Computed values

trigonal Ga₃AlN₃P [P3m1, trigonal] was studied in SCAN+rVV10, where its density of electronic states g(E) within roughly 0.2 eV on either side of the Fermi level equals 0.050 states/eV per atom. Within r2SCAN+rVV10, tetragonal Sr₂Mn₂OTe₂F₂ [I4/mmm, tetragonal] is found to have a formation enthalpy of -2.44 eV per atom. Within HISS+SOC, trigonal Ba₂Au [P3̄m1, trigonal] (remark: without LO-TO splitting) is found to have a maximum zone-center phonon frequency (no LO-TO splitting) of 84 cm^-1. Within HISS, monoclinic Sc₃Tl₂InTe₆ [C2/m, monoclinic] is found to have an average volume per atom of 31.5 Å³/atom. Within DFT-PBEsol, tetragonal K₂TlTaSe₄ [I4̄2m, tetragonal] (-3.6% (001) biaxial strain) is found to have an energy difference ΔE with respect to the unstrained lattice of 11.36 meV per atom and an average in-plane stress (tensile positive) of -1.767 GPa. orthorhombic RuRhPtAl₃ [Amm2, orthorhombic] (+3% (001) biaxial strain) was studied in PET-OMAD-S (machine-learned potential) (remark: without LO-TO splitting), where its maximum zone-center phonon frequency (no LO-TO splitting) equals 350 cm^-1. As measured, unstrained SnTe (rock salt, Fm-3m) has a zone-centre TO phonon of 3.2 meV (4 K). Within DFT-PBEsol, rocksalt tin telluride (under uniaxial strain of -2.25% in the [001] direction, other dimensions fixed) (remark: without LO-TO splitting) is found to have a maximum zone-center phonon frequency (no LO-TO splitting) of 58 cm^-1. rhombohedral ordered IrAsTe₀.₂₅Se₀.₇₅ [R3, rhombohedral] was studied in DFT-r2SCAN, where its lowest zone-center optical phonon frequency (negative if imaginary) equals 114.6 cm^-1. monoclinic ZnInGe₃ [Cm, monoclinic] was studied in DFT-HSE06, where its lowest zone-center optical phonon frequency (negative if imaginary) equals 37.76 cm^-1. monoclinic Mg₂TiGeO₆ [C2/m, monoclinic] was studied in DFT-PBEsol (remark: without LO-TO splitting), where its maximum zone-center phonon frequency (no LO-TO splitting) equals 709 cm^-1. rhombohedral V₂IrC [R3m, rhombohedral] (under uniaxial strain of +1% in the [112̄0] direction, other dimensions fixed) was studied in DFT-HSE06, where its density of electronic states g(E) within roughly 0.2 eV on either side of the Fermi level equals 0.247 states/eV per atom, its average band velocity magnitude at EF equals 4.982 10⁵ m/s, its energy difference ΔE with respect to the unstrained lattice equals 1.936 meV per atom and its uniaxial stress (tension positive) equals 5.465 GPa. Ga4AlP5 [I-4m2] was studied in GFN1-xTB (tight binding) (remark: without LO-TO splitting), where its maximum zone-center phonon frequency (no LO-TO splitting) equals 394 cm^-1. tetragonal Y₄Co₂Pt₂BC [I4/mmm, tetragonal] was studied in PET-OMat-S (machine-learned potential), where its ω_max(Γ) of the simulation cell equals 823.8 cm^-1. Within BLYP+D3(BJ), BiAsSe3 [R3m] is found to have a computed bandgap energy of 0.22 eV. monoclinic BaPtP₂ [P2/m, monoclinic] was studied in DFT-PBEsol, where its density of electronic states g(E) within roughly 0.2 eV on either side of the Fermi level equals 0.107 states/eV per atom, its isotropic shear modulus μ (Hill approximation) equals 39.30 GPa, its VRH Young's modulus equals 100.7 GPa, its free-carrier plasma energy averaged over all directions equals 2.082 eV, its ρ0λ averaged over transport directions equals 72.30 10⁻¹⁶ Ω m² and its ν_VRH equals 0.281. trigonal MgZn₂N₂ [P3̄m1, trigonal] was studied in PBEsol+D3, where its average volume per atom equals 10.5 Å³/atom. Within rSCAN, tetragonal AlBN₂ [P4̄m2, tetragonal] (-1% (001) biaxial strain) is found to have an energy difference ΔE with respect to the unstrained lattice of 2.997 meV per atom and an average in-plane stress (tensile positive) of -5.651 GPa. rhombohedral MgCd₂Zn₄O₇ [R3m, rhombohedral] was studied in SOGGA (remark: doubtful: it includes the strain energy of another functional's geometry), where its formation enthalpy equals -1.42 eV per atom. PbZn3Se2Te2 [Cm] was studied in DFT-PBEsol, where its CBM effective mass equals 0.16 m0. Within MACE-MPA-0 (machine-learned potential), monoclinic Y₂ScAg₃O₆ [C2/m, monoclinic] is found to have a formation enthalpy of -2.39 eV per atom. tetragonal zinc silicon nitride (ZnSiN₂) [I4̄2d, tetragonal] (+1% (110) biaxial strain) was studied in DFT-HSE06, where its out-of-plane strain normal to (110) equals -0.590 %. WMoVC3 [P-6] was studied in DFT-r2SCAN (remark: without LO-TO splitting), where its maximum zone-center phonon frequency (no LO-TO splitting) equals 669 cm^-1. Within DFT-PBEsol, monoclinic Na₂CdSiS₃Te [Cm, monoclinic] is found to have an incompressibility of 33 GPa. Within DFT-HSE06, monoclinic MgCdZnS₃ [Cm, monoclinic] is found to have a computed bandgap energy of 3.11 eV.